r2SCAN+rVV10 run on Pt2B(0001) with a Nb2B3(111) overlayer finished: interfacial work of separation = 3.66 J m⁻², shortest film–substrate distance = 2.10 angstrom, contact potential difference (CPD) = -1.12 eV
r2SCAN+rVV10 run on NiF2(110) with a ScPt(110) overlayer (remark: this method failed a lab check: work of separation) finished: interfacial work of separation = 1.49 J m⁻²
r2SCAN+rVV10 run on Pm-3m YbHg(100) on Fm-3m TaN(100) finished: interfacial work of separation = 2.08 J m⁻², shortest film–substrate distance = 2.34 angstrom, contact potential difference (CPD) = 0.102 eV
r2SCAN+rVV10 run on YCuO2(11-22) with a tetragonal GeO2(110) overlayer, coincidence cell 2 finished: interfacial work of separation = 1.72 J m⁻², shortest film–substrate distance = 1.79 angstrom, interface dipole = 1.36 eV
r2SCAN+rVV10 run on orthorhombic BiVO4(010) with a Si(110) overlayer finished: interfacial work of separation = 1.68 J m⁻², shortest film–substrate distance = 1.67 angstrom, interface dipole = -0.120 eV
r2SCAN+rVV10 run on bcc W(110) with a HoMg(110) overlayer finished: interfacial work of separation = 3.24 J m⁻², shortest film–substrate distance = 2.76 angstrom, contact potential difference (CPD) = -1.32 eV
r2SCAN+rVV10 run on LaP(100) with a CaSc2O4(001) overlayer, coincidence cell 2 finished: interfacial work of separation = 0.885 J m⁻², shortest film–substrate distance = 2.31 angstrom, interface dipole = -0.427 eV
r2SCAN+rVV10 run on ZrMo2O8(20-1) with a Ti(0001) overlayer (remark: this method failed a lab check: work of separation) finished: interfacial work of separation = 5.13 J m⁻²
r2SCAN+rVV10 run on Cs2S3(010) with a BaSrTi2O6(110) [perovskite (100)] overlayer finished: interfacial work of separation = 0.703 J m⁻², shortest film–substrate distance = 2.66 angstrom, interface dipole = 2.40 eV
r2SCAN+rVV10 run on Cu3VS4(100) with a ZrMo2(100) overlayer (remark: this method failed a lab check: work of separation) finished: interfacial work of separation = 2.92 J m⁻²
r2SCAN+rVV10 run on Ru7B3(10-10) with a PtIn2(111) overlayer finished: interfacial work of separation = 2.99 J m⁻², shortest film–substrate distance = 2.71 angstrom, contact potential difference (CPD) = -0.603 eV
r2SCAN+rVV10 run on Pm-3m ScAl3(100) on Fm-3m Rb2O(111), fit 2 (remark: this method failed a lab check: work of separation) finished: interfacial work of separation = 0.411 J m⁻²
r2SCAN+rVV10 run on HfB2(10-11) with a CuAl(11-2) overlayer finished: interfacial work of separation = 3.24 J m⁻², shortest film–substrate distance = 2.12 angstrom, contact potential difference (CPD) = 0.0390 eV
r2SCAN+rVV10 run on Cu(100) with a PdTe2(0001) overlayer, coincidence cell 3 finished: interfacial work of separation = 1.76 J m⁻², shortest film–substrate distance = 2.46 angstrom, contact potential difference (CPD) = 0.204 eV
r2SCAN+rVV10 run on Pm-3m TbZn(111) on P-3m1 SnS2(0001) (remark: this method failed a lab check: work of separation) finished: interfacial work of separation = 4.32 J m⁻²
r2SCAN+rVV10 run on MgAl2Se4(0001) with a Zr3O(0001) overlayer (remark: this method failed a lab check: work of separation) finished: interfacial work of separation = 0.866 J m⁻²
r2SCAN+rVV10 run on Cu2HgSiS4(010) with a LaAsTe(001) overlayer finished: interfacial work of separation = 0.738 J m⁻², shortest film–substrate distance = 2.65 angstrom, interface dipole = -0.949 eV
r2SCAN+rVV10 run on Zn(0001) with a Co2FeGa(111) overlayer finished: interfacial work of separation = 3.53 J m⁻², shortest film–substrate distance = 2.37 angstrom, contact potential difference (CPD) = -0.103 eV
r2SCAN+rVV10 run on Aea2 Si2CN4(100) on Fm-3m KI(100) finished: interfacial work of separation = 0.274 J m⁻², shortest film–substrate distance = 2.65 angstrom, interface dipole = 0.638 eV
r2SCAN+rVV10 run on CsH(100) with a TaSb2(20-1) overlayer (remark: this method failed a lab check: work of separation) finished: interfacial work of separation = 0.429 J m⁻²
r2SCAN+rVV10 run on TaON(111) with a CaS(100) overlayer finished: interfacial work of separation = 0.724 J m⁻², shortest film–substrate distance = 2.27 angstrom, interface dipole = -0.575 eV
r2SCAN+rVV10 run on Nb3Si2(100) with a Sn(100) overlayer, coincidence cell 3 finished: interfacial work of separation = 2.53 J m⁻², shortest film–substrate distance = 2.68 angstrom, contact potential difference (CPD) = 0.607 eV
r2SCAN+rVV10 run on Im-3m Li(110) on Fm-3m TaN(100), fit 2 finished: interfacial work of separation = 1.72 J m⁻², shortest film–substrate distance = 1.92 angstrom, contact potential difference (CPD) = 0.146 eV
r2SCAN+rVV10 run on Pt(111) with a WN(0001) overlayer finished: interfacial work of separation = 5.61 J m⁻², shortest film–substrate distance = 2.69 angstrom, contact potential difference (CPD) = -0.721 eV